Within r²SCAN+U, NaVF3 in Cc is found to have a total magnetic moment per atom of 0.00 μ_B/atom.
Rb2CuInCl6 in P-3m1 was studied in r²SCAN+rVV10, where its average volume per atom equals 25.9 Å3/atom.
MgCrN2 in P63/mmc was studied in r2SCAN, where its modulus of rigidity equals 196 GPa and its Young's modulus E equals 449 GPa.
In the lab, Mn2SiO4 (tephroite, Pnma) shows an ordered moment of 4.33 μB (single crystal, for Mn, 20 K, M2 site, antiferromagnetic component, in applied magnetic field, polarized neutron diffraction). Within r2SCAN, Mn2SiO4 in P-42m is found to have a site magnetic moment (max.) of 3.97 μ_B, a saturation magnetic polarisation Js of 0.00 T and an energy gain of the FM state over the most stable alternative spin configuration of -113 meV per magnetic atom.
NaBaFeF5 in I4/mmm was studied in r2SCAN, where its E_f equals -3.11 eV/atom.
Within AFQMC on cohesion (against r²SCAN), NaLiZnO2 in P3m1 is found to have an auxiliary-field quantum Monte Carlo correction to the cohesive energy of 0.03 eV/atom.
LaMoSbO6 in P-421m was studied in HSE06, where its calculated minimum vertical gap between the valence and conduction bands equals 4.18 eV.
KZn2P2 in I4/mmm was studied in r2SCAN, where its average volume per atom equals 21.4 Å3/atom.